DFT results

tetragonal AlPt2MgCa(100) (space group I-4m2), 12.3-Å-thick slab by r2SCAN+D3(BJ) => DOS near E_F (about ±0.2 eV) 0.371 states/eV per atom
tetragonal Zn4Pt2Sr(100) (space group P42/mnm), 11.5-Å-thick slab by r2SCAN+SOC => DOS near E_F (about ±0.2 eV) 0.323 states/eV per atom
Ca2Pt7GaP3 (space group I-4m2), neutral Ga-on-Pt antisite (site 1 of 4), 26-atom cell, from the pure elements by WC (remark: doubtful: it includes the strain energy of another functional's geometry) => formation energy 1.0 eV
monoclinic Al2GaN3(010) (space group Cc), 14.1-Å-thick slab by HSE => surface energy per unit area 2.2 J/m²
trigonal VCsS2O8 (space group P-3), neutral Li at an interstitial site, supercell of 36 atoms by GGA-PBEsol => net spin magnetization integrated over the cell 7 μB, highest spin magnetic moment among all atomic sites 1.844 μB
CoAg3Cu2 (space group C2/m) by PBEsol+DMFT => largest paramagnetic-state d-shell local moment at long times 1.474 μB, instantaneous d-shell moment (maximum over sites) 1.775 μB, quasiparticle mass enhancement 5.229
trigonal MgCaS2O8 (space group P-3m1), Cu atom occupying a Mg lattice site, 1 of 6 replaced by r²SCAN => lattice constant a 5.087 Å, c 6.620 Å, ⟨d⟩ from the doped site to its 6 NNs 2.067 Å, ΔV_atom/V_atom 0.106 %
LiCaGaF6 (space group P312), (11-20) surface, 7.6 Å film by r2SCAN+D3(BJ)-ATM+SOC => surface energy per unit area 0.9 J/m²